Computed values

[HSE12s] Ca-Mg-Cd compound CaMg2Cd2 (I4/mmm): volume = 26.5 Å³/atom